Calculated properties

HfN (hafnium nitride) (Fm3̄m), helium trapped by the hafnium vacancy
functional: PBEsol on rescaled r2SCAN geometries
remark: not checked against measurements
log10 of the vacancy-to-host-atom ratio at which half of the helium is trapped at 100 °C: -49.4
log10 of the vacancy-to-host-atom ratio at which half of the helium is trapped at 400 °C: -27.6
log10 of the vacancy-to-host-atom ratio at which half of the helium is trapped at 800 °C: -17.5

Ru₂Al₃ intermetallic (I4/mmm), helium trapped by the aluminum vacancy, the lowest of the inequivalent Al sites
functional: RPBE on rescaled r2SCAN geometries
remark: not checked against measurements
log10 of the vacancy-to-host-atom ratio at which half of the helium is trapped at 100 °C: -35.5
log10 of the vacancy-to-host-atom ratio at which half of the helium is trapped at 400 °C: -19.9
log10 of the vacancy-to-host-atom ratio at which half of the helium is trapped at 800 °C: -12.6